Simulation summary

compound	system	method	remark	Ge 3d5/2 core-level binding energy (CLBE, from the surface's pre-adsorption vacuum level, aligned to one measured peak) [eV]	ΔEB(Ge 3d5/2) relative to the substrate line [eV]
unpassivated germanium (100) in the p(2×2) tilted-dimer structure	surface Ge atom (bonded to 3 Ge, and to O of the adsorbate; 0.6 Å below the adsorbate-free surface's top heavy atom) beside intact adsorbed hexafluoroacetylacetone (enol), θ = 0.78 nm⁻²	PBEsol ΔSCF on r2SCAN+rVV10 geometries	its lab check passed, but had no case like this; a 3p hole stands in for the 3d one	34.43	0.61
buckled-dimer Si₀.₅Ge₀.₅(100)p(2×2) surface without adsorbates	surface Ge atom (bonded to Si and 2 Ge, and to C of the adsorbate; 0.5 Å below the adsorbate-free surface's top heavy atom) beside intact adsorbed C2H4, θ = 0.82 nm⁻²	HSE06 ΔSCF on r2SCAN+rVV10 geometries	one random arrangement of the alloy; a 3p hole stands in for the 3d one	33.93	-0.01